Simulation summary

molybdenum phosphide (MoP) [P-6m2], freestanding 3.02-nm-thick (0001)-oriented thin film, 19 atomic layers, both faces Mo-terminated, with 5.5 H atoms/nm² adsorbed in an ordered layer on the top face; r2SCAN meta-GGA; relaxed interlayer spacing d_1,2 (layers numbered from the top) 1.462 angstrom; relaxed interlayer spacing d_2,3 (layers numbered from the top) 1.641 angstrom; relaxed interlayer spacing d_3,4 (layers numbered from the top) 1.594 angstrom